DFT results

With r²SCAN+rVV10, we obtain for antipolar orthorhombic (Pbca) HfO2 with Y on 6.25% of the cation sites and compensating vacancies on 1.56% of the O sites, with the dopants filling adjacent cation planes in turn, normal to the polar phase's b axis (fully relaxed Hf30Y2O63 supercell) a mean Bader charge of Y of 2.24 e, a mean Bader charge of Hf of 2.73 e and a mean Bader charge of O of -1.37 e. Calculations on Y-substituted Pbca Hf0.5Zr0.5O2 (antipolar orthorhombic), Y/(all cations) = 6.25%, compensating O vacancy site fraction = 1.56% (Hf15Zr15Y2O63 SQS supercell, one configuration, matched to the polar phase's (111) plane at -3% biaxial strain, own lowest-energy orientation) with r²SCAN+rVV10 yield a mean Bader charge of Y of 2.22 e, a mean Bader charge of Hf of 2.72 e, a mean Bader charge of Zr of 2.68 e and a mean Bader charge of O of -1.35 e. With r²SCAN+rVV10, we obtain for Y,Nb co-doped antipolar orthorhombic Pbca ZrO2 with 6.25% Y and 6.25% Nb on the cation sites (Zr28Y2Nb2O64 SQS supercell, one configuration, matched to the polar phase's (001) plane at 0% biaxial strain, own lowest-energy orientation) a mean Bader charge of Y of 2.25 e, a mean Bader charge of Zr of 2.69 e, a mean Bader charge of Nb of 2.88 e and a mean Bader charge of O of -1.34 e. Calculations on HfO2:Y,Ta (6.25 and 6.25 cat%, respectively) in the monoclinic P21/c phase (Hf28Y2Ta2O64 SQS supercell, one configuration, matched to the polar phase's (001) plane at 0% biaxial strain, own lowest-energy orientation) with r²SCAN+rVV10 yield a mean Bader charge of Y of 2.23 e, a mean Bader charge of Hf of 2.72 e, a mean Bader charge of Ta of 3.04 e and a mean Bader charge of O of -1.36 e.